Computed values

r2SCAN + transition-state theory gives oxygen vacancy occupied by two hydrogen atoms in low-density amorphous InGaZnO4 (5.53 g/cm³) (averaged over sites) (remark: a learned potential made the glass; not checked against measurements) a log10 of the hop rate (s⁻¹) for the lowest-barrier H jump between metal atoms, charge state 0, 100 °C of 1.1, a log10 of the hop rate (s⁻¹) for the lowest-barrier H jump between metal atoms, charge state 0, 250 °C of 4.5 and a log10 of the hop rate (s⁻¹) for the lowest-barrier H jump between metal atoms, charge state 0, 400 °C of 6.4.